We ran optB88-vdW on Se-site S (SSe) (site 1 of 3) in Hf2Se3Te (P3m1, #156) (on 1 of 12 sublattice sites) and found that its density of states within about 0.4 eV of the Fermi level is 0.400 states/eV per atom.

When a sheet of VCl3 is calculated with DFT-r2SCAN (remark: doubtful), the density of states within about 0.4 eV of the Fermi level is 0.226 states/eV per atom and the spin polarisation near the Fermi level is 100 %.